Simulation summary

We ran transition-state theory on rev-vdW-DF2//r2SCAN+rVV10 on the reaction Mo(PhEt)2 → C16H19Mo* + H* (by C-H scission; Mo(PhEt)2 = bis(ethylbenzene)molybdenum) on clean copper (111) surface (1.48 nm² slab cell, gas phase at 10 Pa) (remark: this method missed its lab check on sticking probabilities; the path was followed in a higher electronic state; the saddle may be that of another motion; with estimated vibrations) and found that its log10(k_rev/s⁻¹) at 250 °C is 0.6.
When the reaction HfCl4 → HfCl3* + Cl* at a full inhibitor layer of aniline (bound by aniline → C6H6N* + ½ H2; 4.5 per nm²), less one molecule per cell, on bare TiN(100) (1.78 nm² cell, gas at 10 Pa) is calculated with transition-state theory on rev-vdW-DF2//r2SCAN+rVV10 (remark: not checked against measurements; from a constrained structure, not a true saddle; the top may be a constrained point on the way into the layer; with estimated vibrations), the log10(k_rev/s⁻¹) at 250 °C is -10.0 and the log10 of the reaction probability per surface collision at 250 °C is -5.3.
When the reaction Hf(NMe2)4 → HfC8H24N4(H)* (in which the surface's O-H bond parts, with what it took from the surface in brackets; Hf(NMe2)4 = tetrakis(dimethylamido)hafnium) at a full inhibitor layer of p-toluidine (bound by toluidine + OH* → C7H8N* + H2O; 4.2 per nm²) on amorphous HfO2 with 6.7 OH per 100 Å² of surface (1.19 nm² slab cell, gas phase at 10 Pa) is calculated with transition-state theory on HSE06-D3(BJ)//r2SCAN+rVV10 (remark: not checked against measurements; a higher saddle may lie on the way; a product has no bond to the surface, and might desorb; one patch of a glass that a learned potential made; other bonds change too; with estimated vibrations), the log10(k_rev/s⁻¹) at 250 °C is -2.0.
When the reaction TiBr4 → TiBr4* (between the inhibitors) at a full inhibitor layer of (dimethylamino)trimethylsilane (bound by SiMe3(NMe2) → SiC5H14N* + ½ H2; 1.9 per nm²) on bare Ru(0001) (1.57 nm² cell, gas at 10 Pa) is calculated with transition-state theory on optB88-vdW//r2SCAN+rVV10 (remark: not checked against measurements; from a constrained structure, not a true saddle; other bonds change too; the inhibitors move aside, over an unknown barrier; the top may be a constrained point on the way into the layer; with estimated vibrations), the log10(k_rev/s⁻¹) at 400 °C is 2.2.
When the reaction [C4H9S]* + MoCl5 → Cl* + [C4H9S]MoCl4 at a full inhibitor layer of butanethiol (bound by BuSH → C4H9S* + ½ H2; 6.1 per nm²) on clean tungsten (110) surface (1.48 nm² slab cell, gas phase at 10 Pa) is calculated with transition-state theory on optB88-vdW//r2SCAN+rVV10 (remark: not checked against measurements; each molecule is taken to wait as the bound ion; from a constrained structure, not a true saddle; other bonds change too; the top may be a constrained point on the way into the layer; with estimated vibrations), the log10(k_rev/s⁻¹) at 400 °C is 1.8.